Calculated properties

formula; space group; system; theory; remark; result
Zr3Ta5C8; C2/m, no. 12; -; LDA (VWN); -; density of states N(E) averaged over approximately E_F ± 0.4 eV 0.284 states/eV per atom
TiSnS3Se; -; neutral Se vacancy (next to 2 Sn and 1 Ti) in a sheet, 36-atom cell; HSE12s; doubtful; CBM depth below vacuum 5.2 eV
Ca5Mg; P4/mmm; neutral Ca vacancy (site 3 of 3), 24-atom cell, Ca-rich; PBEsol; -; formation enthalpy 1.2 eV
CaRh2Al2(100) surface; P4/nmm, no. 129; 8.5 Å film; LDA; doubtful; density of states N(E) averaged over approximately E_F ± 0.2 eV 0.461 states/eV per atom